First-principles data

Formula  Space group  System  Functional  Remark  E_vac − E_CBM [eV]
NdO₈RbW₂(201̄) surface  C2/c  O (out of 3 O) termination above 2 O (out of 3 O), W, O, RbNd, O, W, 3 O, 3 O and W, from the bulk band edges  HSE06  4f levels left out  2.36
Ba3Ca2Si2N6  C2/c  (11-1) surface, ending in half a plane of Ca over N, from the bulk band edges  r2SCAN  -  -0.09
Br₄Li₂Mg(201) surface  Cmmm  Br4Li2Mg termination above Br4Li2Mg, from the bulk band edges  HSE06  -  1.79
Ir₃Si₇(211) surface  Im3̄m  4 Si termination above 2 Si, from the bulk band edges  HSE06  -  4.32
F₃O₂Re(104̄) surface  P2₁/c  O₀.₅F₀.₅ (out of ReO₂F₂) termination above Re₀.₅O₀.₅F₀.₅ (out of ReO₂F₂), a half-occupied layer of F, a half-occupied layer of F, Re₀.₅O₁.₅F₁.₅ (out of ReO₂F₂), ReO₁.₅F₁.₅ (out of ReO₂F₂) and F, from the bulk band edges  HSE06  -  5.09
NiSi₆₄(111) surface  P4̄3m  16 Si termination above 16 Si and Ni, from the bulk band edges  HSE06  -  4.16
CaMoF6  R-3  (0001) surface, ending in half a plane of Ca over 3 F, from the bulk band edges  r²SCAN+U  -  5.79
Cr₂O₈SrZn(112̄12) surface  R3̄  2 O (out of Cr2O8SrZn) termination above SrZnCr2O6 (out of Cr2O8SrZn) and Cr2O8SrZn, from the bulk band edges  r2SCAN  -  5.33
H₂O₃PRb(010) surface  P2₁/c  a half-occupied layer of H termination above O (out of H₂O), RbO, P, O, 2 H (out of H₂O), O, a half-occupied layer of H and RbO, from the bulk band edges  HSE06  -  -0.95
half-Heusler PdSbY(111) surface  -  a half-occupied layer of Y termination above Pd, from the bulk band edges  r2SCAN  -  1.99
chalcopyrite AgGaS2  I-42d  (102) surface, ending in S over Ag2Ga2S2, from the bulk band edges  r2SCAN  -  4.49
B₄O₇Sn(100) surface  Pmn2₁  B termination above 2 O, from the bulk band edges  r2SCAN  -  2.77
γ-MnP₄(001) surface  -  P termination above P and Mn, from the bulk band edges  r2SCAN  -  4.56
GaMnS₇Y₃(112̄0) surface  P6₃  Y termination above YS₂, from the bulk band edges  HSE06  -  1.91
C₉H₁₀AgNO₂(001) surface  P2₁  H termination above H (out of CH), C (out of CH), H, C, C and CH, from the bulk band edges  HSE06  -  1.14
CuMg2V2O8  P21/c  (001) surface, ending in O (out of VO) over O, V (out of VO) and Mg, from the bulk band edges  HSE06  -  5.60